Computed values

Calculations on ordered CuAl$_5$Te$_{0.25}$S$_{7.75}$ [R3m] with r2SCAN+rVV10 yield an enthalpy of formation of -1.17 eV atom⁻¹.
Calculations on La$_5$YO$_8$(NO$_3$)$_2$ [Cmmm] with r²SCAN yield an enthalpy of formation of -2.64 eV atom⁻¹.